Calculated properties

crystal & symmetry & functional & remark & energy of mixing from Ta2RuCo5 and Ta2RuNi5 in the Cmmm structure [meV/atom] \\
\hline
Co1 Ni4 Ru1 Ta2 & Cmmm, No. 65 & rev-vdW-DF2 & doubtful: it includes the strain energy of another functional's geometry & -12.83 \\